According to SOGGA, N substituting for O (site 2 of 6) in LaTiNbO6 [C2] (1 in 24) has a total magnetization of the cell of 1 μB and a maximum local spin moment of 0.459 μB.

At the r2SCAN level, In substituting for Nb in monoclinic AlNbO4 [C2/m] (1 in 6) shows a total magnetization of the cell of 2 μB and a maximum local spin moment of 0.901 μB.